Computed values

When K3AgCd2F9 [P-3m1] is calculated with DFT (r2SCAN), the average volume per atom is 16.7 A^3/atom. When CsY(NH2)4 [C2/c] is calculated with hybrid DFT (HSE06), the calculated Eg is 3.94 eV. When ZnV3(P2O7)2 [P2_1/c] is calculated with r²SCAN+U shifted to the HSE06 gap, the long-wavelength index of refraction is 1.78, the clamped-ion dielectric permittivity ε(∞) is 3.15, the refractive index at 589 nm is 1.80, the Δn(λ → ∞) is 0.032, the birefringence Δn at 589 nm is 0.040 and the direct absorption edge (α = 1 μm⁻¹) is 3.24 eV. When Ti4Co3Rh [R-3m] is calculated with DFT (r2SCAN), the PDOS(EF) of titanium 3d orbitals per eV per atom of Ti is 0.94, the PDOS(EF) of cobalt 3d orbitals per eV per atom of Co is 0.25 and the PDOS(EF) of rhodium 4d orbitals per eV per atom of Rh is 0.18. We ran DFT (r2SCAN) on La3Ru2Ga9 [Immm] and found that its smallest gallium–gallium separation d_min is 2.58 Å, its Ru–Ga nearest-neighbor distance is 2.61 Å, its La–Ru nearest-neighbor distance is 3.08 Å and its La–Ga nearest-neighbor distance is 3.15 Å. When Ca2Ni3ZnP4 [P-4m2] is calculated with DFT (r2SCAN), the principal EFG component Vzz at the Ca site is 0.84 ×10²¹ V/m², the calcium electric field gradient (EFG) asymmetry parameter is 0.60, the unsigned quadrupole coupling constant (QCC) of Ca is 0.827 MHz, the highest ν_NQR(Ca) is 0.170 MHz, the principal EFG component Vzz at the Zn site is -0.19 ×10²¹ V/m² and the zinc electric field gradient (EFG) asymmetry parameter is 0.00. When ScTa2Co9 [R-3m] is calculated with DFT (r2SCAN), the smallest cobalt–cobalt separation d_min is 2.36 Å, the Sc–Co nearest-neighbor distance is 2.74 Å and the Ta–Co nearest-neighbor distance is 2.75 Å. We ran DFT (r2SCAN) on Zr2V4Al3N3 [C2/c] and found that its V–N nearest-neighbor distance is 1.98 Å, its Zr–N nearest-neighbor distance is 2.27 Å and its smallest aluminum–aluminum separation d_min is 2.61 Å.